HfGeN2O in I4mm by r2SCAN → calculated min. direct gap 1.307 eV
ordered In0.25Ga0.75P in P-4m2 by LDA → calculated min. direct gap 1.265 eV
Hg2Al3GaTe8 in C2 by PBEsol → calculated min. direct gap 1.174 eV
SrNiO3 in P6_3mc by SCAN0 → calculated min. direct gap 4.285 eV